Calculated properties

InAlO3 (R3m), +1% uniaxial strain along [11-20] | r2SCAN meta-GGA | mean atomic volume: 10.9 Å³/atom
Mg$_{2}$HgZn$_{2}$Te$_{5}$ (R3m, No. 160) | DD-r2SCANH | computed energy band gap: 1.75 eV
KSbTe$_{2}$ (C2/c, No. 15) | DFT (PBEsol) (remark: doubtful) | hole eff. mass (directional harmonic avg.): 1.237 mₑ
Pb$_{3}$Hf$_{2}$TiO$_{9}$ (P3m1, No. 156) | WC (remark: doubtful: it includes the strain energy of another functional's geometry) | formation energy from the elements: -2.59 eV per atom